Simulation summary

DFT-r2SCAN gives a neutral Rh vacancy in Zr2RhPt3Si4 (P-4m2) (40-atom cell) a mean outward relaxation of the nearest neighbours around the defect of -0.057 Å and a maximum host-atom displacement Δr_max of 0.126 Å.
DFT-PBEsol predicts that Os at the Ru position (OsRu) in FeSi-type RuGe (1 in every 16 substituted) has a substitutional energy of 0.74 eV.
DFT (LDA) predicts that the (100) surface plane of strontium magnesium silicide SrMgSi (No. 62) (15.5 Å slab) (remark: doubtful: it includes the strain energy of another functional's geometry) has a surface energy per unit area of 1.19 J/m^2.
mBEEF gives the (110) surface plane of lithium nickel silicide LiNi2Si (No. 225) (7.7 Å slab) a work function φ of 4.13 eV.
DFT-PBEsol predicts that the (100) surface of Ni3Al2 (Fdd2) (6.3 Å film) (remark: doubtful: the cells may differ in a second way, such as a distortion that only some of them made, so their differences needn't come from the stated change) has a surface energy per unit area of 2.11 J/m^2.
DFT-PBEsol gives Zr3Hf3Ge2P (No. 189) a volume per atom of 18.7 Å³ per atom.
DFT-r2SCAN predicts that La2Sc2Ge2N (No. 139) has a density of states N(E) averaged over approximately E_F ± 0.2 eV of 0.823 states/eV per atom.
DFT-PBEsol predicts that Cu at the In position (CuIn) in L12 Pt3In (1 in every 8 substituted) has a density of states N(E) averaged over approximately E_F ± 0.4 eV of 0.763 states/eV per atom.
DFT-PBEsol predicts that Mn at the Rh position (MnRh) in rhodium tantalum oxide RhTaO4 (No. 13) (1 in every 4 substituted) has a substitutional energy of -2.24 eV.
DFT-r2SCAN predicts that B at the C position (BC) in Mn2ZrCSi (No. 63) (1 in every 6 substituted) has a density of states N(E) averaged over approximately E_F ± 0.4 eV of 0.524 states/eV per atom, a spin polarization near the Fermi level of 5.77 %, a net spin magnetisation per cell of 18.85 μB and a largest single-site spin moment (m_max) of 1.666 μB.
DFT-HSE06 predicts that the (100) surface plane of iron thallium selenide Fe2TlSe2 (No. 139) (5.4 Å slab) (remark: doubtful: it includes the strain energy of another functional's geometry) has a surface energy per unit area of 0.52 J/m^2.
rev-vdW-DF2 predicts that Al at the Mg position (AlMg) (9-fold site) in intermetallic Mg2AuGa2 (No. 12) (1 in every 12 substituted) has a density of states N(E) averaged over approximately E_F ± 0.4 eV of 0.297 states/eV per atom.
DFT-HSE06 gives a Cd2SnGeAs4(100) slab (No. 82) (15.1 Å slab) a calculated band gap of 1.12 eV.
vdW-DF3-opt2 gives the (010) surface of MgZnTe2 (Pna21) (8.9 Å film) (remark: doubtful: it includes the strain energy of another functional's geometry) a surface energy per unit area of 0.37 J/m^2.
DFT-PBEsol gives an intermetallic RuRh4(10-11) slab (No. 166) (9.2 Å slab) a density of states N(E) averaged over approximately E_F ± 0.2 eV of 1.411 states/eV per atom.
DFT-r2SCAN predicts that a neutral W-site vacancy (v_{W}) (next to 1 Ge and 9 Si) in VW4Ge2Si8 (No. 42) (45-site supercell, all Δμ = 0 relative to the elemental phases) has a ΔE_f of 3.43 eV.
MACE-MPA-0 (machine-learned potential) predicts that a neutral Si-site vacancy (VSi) in calcium iridium silicide CaIr2Si (No. 141) (32-site supercell, all Δμ = 0 relative to the elemental phases) has a ΔE_f of 4.04 eV.
DFT-HSE06 gives Nb at the Mo position (NbMo) in molybdenum phosphide (No. 156) (1 in every 18 substituted) a substitutional energy of -0.67 eV.
PBEsol+DMFT predicts that Ti at the Pt position (TiPt) in cubic Pt3Al (16.7% Ti-doped) has a largest paramagnetic-state d-shell local moment at long times of 0.487 μB and a maximum instantaneous local moment of a d shell of 1.615 μB.
N12 predicts that Sc at the Au position (ScAu) in L12 Au3Cu (1 in every 24 substituted) (remark: doubtful: it includes the strain energy of another functional's geometry) has a substitutional energy of -1.54 eV.
OFR2 predicts that Hf substituting for Ta in wolframite-type ScTaO4 (P2/c) (12.5% Hf) has a net spin magnetisation per cell of 0.997 μB and a largest single-site spin moment (m_max) of 0.119 μB.
DFT-HSE06 predicts that intermetallic MgHf2Ni4Al (No. 164) has a density of states N(E) averaged over approximately E_F ± 0.2 eV of 0.457 states/eV per atom.
DFT-PBEsol predicts that a neutral Zn-site vacancy (VZn) (4-fold site) in intermetallic Ba2Pd4Zn3Ga (No. 115) (simulation box of 30 atoms) has a density of states N(E) averaged over approximately E_F ± 0.4 eV of 0.433 states/eV per atom.
HSEsol gives an intermetallic Nb2Co3Al(10-10) slab (No. 194) (8.4 Å slab) a density of states N(E) averaged over approximately E_F ± 0.2 eV of 0.620 states/eV per atom.
DFT-r2SCAN predicts that the (010) surface of In4GaAs4Sb (Cm) (6.5 Å film) has an E_vac − E_VBM of 5.08 eV.
DFT (LDA) gives a Ge2Si(101) slab (No. 141) (3.9 Å layer with hydrogen surface passivation) a calculated lowest direct bandgap of 2.057 eV.
DFT (LDA) predicts that a 2D form of ZrTeHI (No. 160) (number of layers: 2) (remark: doubtful) has an E_vac − E_VBM of 3.53 eV.
HISS+SOC predicts that a SnGeTe2(100) slab (No. 43) (10.8 Å slab) has an electron affinity (EA) of 4.40 eV.
optB88-vdW gives an intermetallic TiPt2Cu(110) slab (No. 123) (6.8 Å slab) a density of states N(E) averaged over approximately E_F ± 0.2 eV of 0.415 states/eV per atom.
EAM (force field) gives intermetallic Ta5Fe (No. 123) a G_Hill of 59.64 GPa, a VRH-averaged elastic modulus E of 160.5 GPa, an elastic stiffness coefficient c11 of 207.6 GPa, an elastic stiffness coefficient c12 of 152.9 GPa, an elastic stiffness coefficient c13 of 145.2 GPa and an elastic stiffness coefficient c33 of 263.1 GPa.
DFT-HSE06 gives a neutral O-site vacancy (VO) (site 5 of 5) in magnetoplumbite-type strontium ferrite (simulation box of 64 atoms) (remark: doubtful: the run may have ended in a false, metastable or unconverged electronic or spin state) a net spin magnetisation per cell of 114 μB and a largest single-site spin moment (m_max) of 4.205 μB.
DFT-HSE06 predicts that the (010) surface plane of copper manganese bismuth selenide CuMnBiSe3 (No. 11) (7.8 Å slab) (remark: not the ground state) has an electron affinity (EA) of 4.04 eV.